Relaxed structures from a DFT study of the aqueous equilibrium [Ir(H2O)6]³⁺ + C2H3O2⁻ ⇌ [Ir(C2H3O2)(H2O)5]²⁺ + H2O; ligand, in any protonation state: acetate

They can include metastable forms and fragments. Learned potentials proposed many of the starting structures.

A dissolved species (2 C, 13 H, 1 Ir and 7 O atoms, charge +2, singlet), relaxed in B3LYP-D4 in a continuum of water:
23
pbc="F F F"
Ir 0.303 -0.766 -0.421
O -0.155 0.603 0.992
C -0.824 1.693 0.794
C -1.01 2.565 2.006
O -1.279 2.04 -0.317
H -2.009 3.022 1.986
H -0.859 2.003 2.936
H -0.265 3.377 1.957
O -0.6 0.255 -1.953
O 2.092 0.185 -0.81
O 1.217 -1.821 1.115
O 0.82 -2.294 -1.755
O -1.475 -1.748 -0.066
H -2.093 -1.707 -0.82
H 2.073 1.13 -0.569
H 0.333 -2.25 -2.598
H 0.035 0.552 -2.629
H 0.82 -2.698 1.273
H 1.764 -2.301 -1.997
H -1.959 -1.375 0.695
H 1.17 -1.35 1.968
H 2.846 -0.199 -0.324
H -0.945 1.088 -1.462

A dissolved species (2 C, 13 H, 1 Ir and 7 O atoms, charge +2, singlet), relaxed in B3LYP-D4 in a continuum of water:
23
pbc="F F F"
Ir 0.581 0.314 0.627
O -0.705 0.156 -0.924
C -1.168 -0.951 -1.408
C -2.151 -0.802 -2.537
O -0.86 -2.083 -0.978
H -2.112 0.202 -2.978
H -3.163 -0.976 -2.134
H -1.958 -1.568 -3.301
O 0.734 -1.708 0.932
O -0.991 0.379 1.959
O 1.943 0.621 2.186
O 0.441 2.366 0.341
O 2.179 0.236 -0.673
H 0.131 -2.071 0.184
H 1.636 -2.035 0.763
H -1.853 0.494 1.518
H -1.073 -0.433 2.494
H 2.037 -0.152 2.772
H 1.707 1.366 2.769
H -0.047 2.825 1.049
H -0.02 2.595 -0.488
H 2.805 0.976 -0.563
H 1.907 0.251 -1.61

A dissolved species (2 C, 13 H, 1 Ir and 7 O atoms, charge +2, singlet), relaxed in B3LYP-D4 in a continuum of water:
23
pbc="F F F"
Ir 0.784 0.341 -0.329
O -0.547 -0.879 0.577
C -1.831 -0.847 0.414
C -2.612 -1.834 1.237
O -2.417 -0.049 -0.349
H -3.439 -2.243 0.641
H -3.049 -1.293 2.093
H -1.973 -2.64 1.617
O 2.233 -0.752 0.678
O 2.29 1.498 -1.207
O 0.67 1.666 1.247
O 0.941 -0.962 -1.92
O -0.627 1.367 -1.408
H 0.132 1.325 1.986
H -0.665 2.312 -1.175
H 2.918 -0.199 1.096
H 2.613 2.222 -0.639
H 0.183 -1.573 -1.978
H -1.494 0.929 -1.075
H 0.277 2.527 1.009
H 2.013 1.919 -2.041
H 1.864 -1.307 1.392
H 1.734 -1.528 -1.866

A dissolved species (2 C, 13 H, 1 Ir and 7 O atoms, charge +2, singlet), relaxed in B3LYP-D4 in a continuum of water:
23
pbc="F F F"
Ir 0.612 -0.601 -0.312
O -0.601 1.011 -0.202
C -1.21 1.423 0.862
C -2.011 2.686 0.698
O -1.138 0.854 1.973
H -2.928 2.628 1.3
H -1.405 3.524 1.083
H -2.25 2.879 -0.355
O 2.253 0.526 0.233
O 1.918 -2.213 -0.587
O -0.987 -1.768 -0.889
O 0.382 -1.125 1.659
O 0.934 -0.023 -2.279
H 2.529 1.15 -0.464
H 2.1 1.067 1.03
H 1.502 -2.989 -1.004
H 2.31 -2.538 0.244
H -1.125 -2.546 -0.317
H -1.831 -1.279 -0.881
H -0.055 -1.989 1.768
H -0.272 -0.404 1.984
H 0.2 0.499 -2.654
H 1.071 -0.771 -2.888

A dissolved species with 12 outer waters (2 C, 37 H, 1 Ir and 19 O atoms, charge +2, singlet), relaxed in B3LYP-D4 in a continuum of water:
59
pbc="F F F"
Ir -0.191 -0.344 -0.681
O -1.459 -0.73 -2.246
C -1.738 -1.886 -2.757
C -2.651 -1.842 -3.956
O -1.29 -2.966 -2.323
H -2.102 -1.393 -4.8
H -3.519 -1.2 -3.748
H -2.98 -2.851 -4.232
O 0.087 -2.336 -0.268
O -1.8 -0.408 0.618
O 1.074 0.175 0.874
O -0.456 1.693 -1.054
O 1.412 -0.388 -1.977
H -0.369 -2.79 -1.045
H 1.044 -2.604 -0.254
H -2.112 0.507 0.831
H -1.527 -0.823 1.498
H 1.305 -0.585 1.479
H 0.702 0.907 1.464
H -1.11 2.076 -0.4
H -0.841 1.855 -1.963
H 2.19 0.114 -1.595
H 1.221 0.018 -2.876
O -1.014 -1.458 2.897
H -0.106 -1.8 2.752
H -1.563 -2.224 3.194
O -0.336 0.586 4.636
H -0.67 -0.173 4.099
H -1.088 0.866 5.18
O 3.308 0.953 -0.666
H 2.984 1.871 -0.812
H 2.801 0.682 0.126
O 2.662 -3.004 0.071
H 2.935 -3.92 -0.1
H 3.312 -2.448 -0.39
O 0.919 0.644 -4.361
H 0.089 1.156 -4.234
H 1.587 1.295 -4.625
O 0.142 2.068 2.414
H 0.046 1.682 3.319
H 0.813 2.795 2.42
O 1.837 3.3 -0.773
H 1.844 3.99 -1.455
H 1.009 2.789 -0.918
O -2.056 2.259 0.959
H -1.326 2.357 1.629
H -2.709 2.956 1.119
O 1.695 -1.912 2.413
H 2.333 -1.751 3.125
H 2.168 -2.436 1.727
O -2.64 -3.505 3.7
H -2.303 -4.014 4.456
H -2.773 -4.167 3.003
O 1.935 4.038 1.897
H 2.841 3.894 2.208
H 1.957 3.828 0.933
O -1.48 1.67 -3.49
H -2.252 2.164 -3.805
H -1.789 0.771 -3.237
